When Cs1 Se3 V1 (C2221) is calculated with r2SCAN+rVV10, the electronic DOS at the Fermi energy is 0.24 per eV per atom.
We ran r2SCAN on SrCa2AlO (P4/mmm) and found that its electronic DOS at the Fermi energy is 0.52 per eV per atom.
When Ba8 Pt5 (Amm2) is calculated with r2SCAN, the electronic DOS at the Fermi energy is 0.45 per eV per atom.
We ran r2SCAN on VW2Cr (P4/mmm) and found that its electronic DOS at the Fermi energy is 0.45 per eV per atom.
When NiCu8Au2 (C2/m) is calculated with r2SCAN, the electronic DOS at the Fermi energy is 0.34 per eV per atom.
When Cu1 Ga1 Si2 Sr1 (I-4m2) is calculated with r2SCAN, the electronic DOS at the Fermi energy is 0.16 per eV per atom.
We ran r2SCAN on Mn1 Nb1 (Pm-3m) and found that its electronic DOS at the Fermi energy is 0.30 per eV per atom.
We ran r2SCAN on Au3 Ca5 (I4/mcm) and found that its electronic DOS at the Fermi energy is 0.56 per eV per atom.
When Mn2 Pd1 Pt3 (Pmc21) is calculated with r2SCAN, the electronic DOS at the Fermi energy is 0.43 per eV per atom.
When Au6 Hf2 Zr1 (C2/m) is calculated with r2SCAN, the electronic DOS at the Fermi energy is 0.52 per eV per atom.
When Ag1 Cl12 Cs4 Sb2 (R-3m) is calculated with r2SCAN+rVV10, the electronic DOS at the Fermi energy is 0.24 per eV per atom.
When Ca1 Y5 Zn6 (Cmmm) is calculated with r2SCAN, the electronic DOS at the Fermi energy is 0.71 per eV per atom.